Simulation summary

elementary step SiH₂OCH(CH₂N(CH₃)₂)(CH₃)* → SiHOCH(CH₂N(CH₃)₂)(CH₃)* + H* on the (111) surface of copper; harmonic transition-state theory on r2SCAN+rVV10//rev-vdW-DF2 (remark: the same calculation in rev-vdW-DF2 missed its lab check on barriers); log10(k1/s⁻¹), forward step, T = 200 °C: 11.8; log10(k1/s⁻¹), forward step, T = 300 °C: 12.1; log10(k1/s⁻¹), forward step, T = 400 °C: 12.3; lg(k_rev/s⁻¹) at 300 °C, site-normalised, unit coverages: 11.0
appearance of F⁺ from gaseous GeF(NH₂)₃ under electron impact (co-products: Ge(NH₂)₃ + 2 e⁻); ωB97M-V//ωB97X-D3(BJ) (remark: not checked against measurements); Eth (thermochemical, 0 K): 23.04 eV